First-principles data

[r²SCAN+rVV10] TaN(100) (Fm-3m) grown on Xe(100) (Fm-3m) (remark: this method failed a lab check: work of separation): work of separation = 0.289 J/m²
[r²SCAN+rVV10] two-layer Ta2PtSe7 slab (remark: this method failed a lab check: work of separation): work of separation = 0.342 J/m²
[r²SCAN+rVV10] HfO2(210) (polar orthorhombic hafnia structure)–RuAl(110) interface (remark: this method failed a lab check: a work of adhesion's change between two substrates): work of separation = 1.51 J/m², work of adhesion (at most twice the metal's surface energy) = 1.51 J/m², contact angle = 116 degrees
[r²SCAN+rVV10] Pnna SnWO4(010) on Fd-3m C(110): shortest distance across = 2.26 Å
[r²SCAN+rVV10] Ti3AlC2 MAX phase: density = 4.28 g/cm³, energy above competing phases = -9 meV/atom, cohesive energy = 6.55 eV/atom, states at Fermi level = 0.28 per eV per atom [lab value: density = 4.2 g/cm³ (312 MAX phase)]
[HSE06 with spin-orbit coupling where it matters, averaged at 300 K, over all directions] Zn2NCl [Pna2_1]: mean hole mass in HSE06 = 1.93 mₑ
[r²SCAN+rVV10] HgCdTe2(001) (P-4m2) [zincblende (100)] grown on AgScO2(01-12) (R-3m): work of separation = 0.500 J/m², shortest distance across = 2.47 Å, interface dipole = 0.242 eV
[r²SCAN with HSE06 band edges] Rh contact to CdZnTe2(001) (remark: this method failed a lab check: a barrier's change between two contacts on one III–V crystal; this method failed a lab check: a barrier's change between two nitrides or other such compounds on Si or Ge): electron barrier = 0.888 eV, hole barrier = 0.588 eV